DFT results

Calculations on GaAl$_{2}$P$_{2}$As in Cm with SevenNet-l3i5 (machine-learned potential) yield a formation energy of -0.53 eV per atom.

Calculations on ZrNiGe$_{2}$Si$_{2}$ in C2 with PBEsol yield a formation energy of -0.19 eV per atom.

With PBE, we obtain for SnSi$_{4}$C$_{5}$ in P3m1 a formation energy of 0.05 eV per atom.

Calculations on Ba$_{3}$Cd$_{3}$SiGe$_{2}$ in R32 with SevenNet-0 (machine-learned potential) yield a formation energy of -0.48 eV per atom.